Simulation summary

At the HSE12s level, the (100) surface of LaAg2Al2 in I4/mmm (6.7 Å film) (remark: doubtful: it includes the strain energy of another functional's geometry) shows a surface energy of 1.20 J/m2. At the BEEF-vdW level, a (110)-oriented tetragonal ordered TlBr0.8I0.2 surface in I4/mmm (13.3 Å thick film) (remark: doubtful: it includes the strain energy of another functional's geometry) shows a surface energy of 0.10 J/m2.